First-principles data

Formula  Case  Method  Remark  Ga 1s binding energy shift in the initial-state approximation, relative to the Ga mean in the pristine film [eV]  Ga 1s BE shift (initial state only, same atom, defective minus pristine) [eV]
a-InGaZnO$_4$ (cooling rate 3 K/ps)  Ga atom (bonded to 5 O; 3.63 Å from the defect) at interstitial H (charge +1; as a hydroxyl; nearest metals Ga at 2.3 Å, In at 2.5 Å, In at 2.8 Å, In at 3.1 Å and Zn at 3.2 Å)  r2SCAN meta-GGA  not checked against measurements; a learned potential made the glass; without the cell's charged background, about 0.2 eV higher per unit of positive charge; with the core hole its sign may differ  0.03  0.14